r2SCAN+D3(BJ) run on Na2Be2O3 [P2_1/c], (001) face, 9.8 Å slab finished: surface energy = 1.19 J/m2
MACE-MPA-0 (machine-learned potential) run on TaNbP2O10 [P4mm] finished: G_Hill = 59.58 GPa, E_VRH = 149.4 GPa, highest Γ-point phonon frequency of the simulation cell = 1111 cm-1, mixing energy relative to NbPO5 and TaPO5 in the P4/nmm structure = 2.643 meV/atom, polycrystalline Poisson's ratio ν (Hill average) = 0.254, polycrystalline longitudinal elastic wave velocity vl = 6.201 km s⁻¹
DFT-PBE run on Mo2S2SeTe, Fe substituting for Mo (next to 3 S, 2 Se and 1 Te) in a sheet, 8.33% Fe finished: cell spin magnetic moment = 2 μB, largest local spin magnetic moment μ_spin = 1.251 μB
MACE-MPA-0 (machine-learned potential) run on NiAu [R-3m], Au_Ni[0], 32-atom cell, Au-rich growth conditions finished: defect formation enthalpy ΔHf = 0.14 eV
r2SCAN+rVV10 run on nisbite (NiSb2) finished: formation enthalpy = -0.21 eV atom⁻¹; vs lab value: formation enthalpy -74.1 kJ/mol (ε)
DFT-PBE run on MgZn3 [P63/mmc] (remark: doubtful: the cell and its end members may not have kept one structure) finished: alloy formation energy referenced to the P63/mmc phases of magnesium and zinc = -63.77 meV/atom
PET-OMat-S (machine-learned potential) run on α-CsCl, (110) face, 5.7 Å slab finished: surface energy = 0.13 J/m2
rev-vdW-DF2 run on Sn2Ge2S3Te [Pm] finished: average distance from S to its 3 nearest neighbors = 2.584 Å
DFT-PBEsol run on CuInSe2 [R3m], (11-20) face, 6.1 Å slab finished: EA = 4.61 eV; vs lab value: CuInSe2 (chalcopyrite, I-42d): electron affinity 4.6 eV (p-type)
PET-OMAD-S (machine-learned potential) run on Cs2MgAsI [Cc] finished: mean atomic volume = 41.9 Å3/atom
rVV10 run on TaSn4S10 [P-3m1], V_S[0] (site 3 of 5), supercell of 45 atoms finished: density of states within about 0.4 eV of the Fermi energy = 0.274 states/eV per atom
rev-vdW-DF2 run on CrSbS3 [P3m1] finished: formation enthalpy = -0.36 eV atom⁻¹
DFT-PBE run on Si6Sn5Ge [Cm] finished: mean atomic volume = 27.2 Å3/atom
DFT-PBEsol run on Na4Au2CSe [Amm2] finished: unit cell dimension a = 5.675 Å, unit-cell parameter b = 8.580 Å, c lattice constant = 6.614 Å
DFT-PBE run on BaMg2Bi2 [P-3m1], V_Ba[0], biaxially strained by +1.5% in the (0001) plane, supercell of 30 atoms, pure-element chemical potentials (remark: doubtful) finished: defect formation enthalpy ΔHf = 3.60 eV
optB88-vdW run on YAlO3 [R-3c], (11-20) surface, 10.5 Å film finished: calculated min. direct gap = 4.188 eV
PBE0@PBE run on GeSiN2O [P21], (100) surface, 14.4 Å film finished: ionization potential = 8.17 eV
r2SCAN+rVV10 run on BN [P-6m2], free-standing 2D crystal, number of layers: 3 finished: EA = 1.02 eV; vs lab value: BN (cubic, F-43m): electron affinity -0.3 eV
PW91 run on VSSe, free-standing 2D crystal (remark: doubtful) finished: magnetic moment = 0.22 μB/atom
DFT (LDA) run on Nb3Sb [P4_2/mmc], vanadium at the Nb position (site 1 of 2), biaxial ε∥ = -2.4% on (001), doping level 1/24 finished: density of states within about 0.4 eV of the Fermi energy = 0.570 states/eV per atom
PET-MAD-S 1.6+D3(BJ) (machine-learned potential) run on 3R-WS2 [R3m], sheet, 5 layers finished: cleaving energy = 0.54 J/m2
HSE06@PBE run on CdGeP2 chalcopyrite, (110) face, 8.1 Å slab finished: calculated band gap = 1.60 eV; vs lab value: CdGeP2 (chalcopyrite, I-42d): band gap 1.72 eV (300 K, direct, undoped)
rev-vdW-DF2 run on InGaAl3Sb5 [Cm] finished: effective mass of electrons = 0.03 mₑ
PBE+D3 run on Mg5ZnAl4N8 [P1] (remark: doubtful: it includes the strain energy of another functional's geometry) finished: mixing energy relative to Mg3Al2N4 and Zn3Al2N4 in the C2/c structure = 11.75 meV/atom